First-principles data

monoclinic Sc3S4 (space group C2/m), Al in dilute solid solution
functional: DFT (r2SCAN)
remark: it replaces Sc; with a chemical potential of -2.62 eV for the replaced atom
heat of solution with respect to the pure elemental solute: 0.41 eV